DFT results

We ran LDA on monoclinic Ga₅P₃As₂ [C2] (biaxial ε∥ = -1%, (010) plane) and found that its electron band mass is 0.07 m_0.
When tetragonal Co₂HfGe₂ [I4/mmm] is calculated with HSE06, the N(E) within ~0.2 eV of EF is 0.290 states/eV per atom.
When orthorhombic CaCdCu₄O₆ [Pmm2] is calculated with MACE-MPA-0 (machine-learned potential), the incompressibility is 72 GPa.
When Mo2Ta2S5Te3 [P3m1] is calculated with r2SCAN+rVV10, the volume per atom is 21 Å³ per atom.
We ran LDA on monoclinic NiCuAl₄ [C2/m] and found that its enthalpy of formation is -0.2 eV atom⁻¹.
We ran PET-MAD-S 1.6+D3(BJ) (machine-learned potential) on orthorhombic InB₃N₂As₂ [Pmm2] (remark: without LO-TO splitting) and found that its highest Γ-point phonon frequency is 1241 cm-1.
When lonsdaleite (C) is calculated with r²SCAN, the frequency of the lowest Γ-point optical mode (negative values denote imaginary frequencies) is 541.2 cm-1.
When CdZn4Se2Te3 [C2/m] (at 1.5 GPa) is calculated with LDA, the N(E) within ~0.2 eV of EF is 0.287 states/eV per atom.
We ran HSE06 on Pb4CdS2Se3 [R3m] (at 4 GPa) and found that its calculated band gap is 0.7 eV.
When U2Hf [P6/mmm] is calculated with LDA+SOC, the incompressibility is 136 GPa.
We ran r2SCAN+D3(BJ) on W3S2Se4 [P3m1] and found that its calculated band gap is 0.7 eV.
When tetragonal Rh₈Cu [I4/mmm] is calculated with AM05, the calculated band gap is 0.0 eV.
We ran PET-OMat-S (machine-learned potential) on orthorhombic CaSnN₂ [Pmmn] and found that its enthalpy of formation is -0.3 eV atom⁻¹.
We ran HSE06 on hexagonal K₄Na₂SbBi [P-6m2] (-3.6% strain along the [1-100] axis, no transverse cell relaxation) and found that its mean distance to the closest neighbouring atom is 3.394 Å, its shortest Na–neighbor distance in the first coordination shell is 3.153 Å and its longest Na–neighbour distance in the first coordination sphere is 3.250 Å.
When rhombohedral Ir₃Te₂ [R32] is calculated with RPA@r2SCAN, the enthalpy of formation is 0.2 eV atom⁻¹.
When orthorhombic Sr₃SnF₂ [Cmcm] (pressure: 1 GPa) is calculated with LDA, the calculated Eg (direct) is 0.906 eV.
When La2PdPtGe2N2 [P-4m2] (-1.6% uniaxial strain along [110]) is calculated with r²SCAN, the strain averaged over the two transverse directions is 0.498 %.
We ran PET-OMAD-S (machine-learned potential) on rhombohedral Zr₅Al₂C₃ [R-3m] and found that its Hill shear modulus is 83.22 GPa, its VRH-averaged elastic modulus E is 204.1 GPa, its elastic modulus C11 is 250.1 GPa, its elastic modulus C12 is 75.97 GPa, its elastic modulus C13 is 68.06 GPa and its elastic modulus C33 is 199.8 GPa.
When orthorhombic W₂CoPt [Pmmm] is calculated with r2SCAN-L, the volume per atom is 14 Å³ per atom.
We ran GGA-PBEsol on rhombohedral CaLi₄As₂ [R-3m] and found that its enthalpy of formation is -0.9 eV atom⁻¹.
We ran mBEEF on orthorhombic MnCo₄Al₂Cd [Pmmm] (lattice fixed to that of MnCo₄Al₂In) and found that its N(E) within ~0.2 eV of EF is 0.536 states/eV per atom, its spin polarisation of the electronic states near the Fermi level is -1.79 % and its maximum site-projected spin moment is 3.206 μ_B.
We ran PBEsol0 on trigonal K₃ErV₂O₈ [P-3m1] and found that its calculated band gap is 5.7 eV.
When tetragonal NaLuRhSb [P4₂22] is calculated with HSE06 (remark: doubtful: it includes the strain energy of another functional's geometry), the total-energy difference E − E(ordered F-43m) is 177.7 meV/atom.
When monoclinic SnCdSSe [P2/m] (biaxial ε∥ = -2.4%, (001) plane) is calculated with LDA, the volume per atom is 22 Å³ per atom.
We ran r²SCAN on Zr2TiGe6 [C222] and found that its enthalpy of formation is -0.5 eV atom⁻¹.
When orthorhombic PdGeS [Pca2₁] (biaxial ε∥ = +1.5%, (010) plane) is calculated with r²SCAN, the volume per atom is 18 Å³ per atom.
We ran HSE06 on tetragonal GdYIn₂Al₄ [P4/mmm] and found that its elastic modulus C13 is 34.83 GPa, its elastic modulus C33 is 144.2 GPa, its elastic modulus C44 is 52.36 GPa, its maximum site-projected spin moment is 7.154 μ_B, its Poisson's ratio νH in the Hill approximation is 0.199 and its longitudinal sound velocity vl (polycrystalline) is 4.960 km/s.
When monoclinic Hf₂ReS₃Se₃ [Cm] is calculated with HSEsol, the N(E) within ~0.2 eV of EF is 0.106 states/eV per atom.
We ran MACE-MPA-0 (machine-learned potential) on tetragonal Mo₃Co₄Ni₅ [P4/mmm] (remark: without LO-TO splitting) and found that its highest Γ-point phonon frequency is 225 cm-1.
We ran HSE06 on monoclinic Hf₅Ti₃Mo₆ [Pm] and found that its calculated band gap is 0.0 eV.
We ran r²SCAN on WMoIrCu [Pmm2] (+2% uniaxial strain along [010]) and found that its lattice parameter along the a axis is 2.719 Å, its cell parameter along the b axis is 4.460 Å, its lattice parameter c is 4.779 Å, its density ρ is 15.34 g/cm³, its mean distance to the closest neighbouring atom is 2.698 Å and its shortest Mo–neighbor distance in the first coordination shell is 2.681 Å.
We ran r²SCAN on In2Ga3AlAs6 [C222] (+3% biaxial strain in the (001) plane, other dimensions held) (remark: doubtful: two programs disagree under PBEsol) and found that its strain-induced change in total energy is 19.16 meV/atom.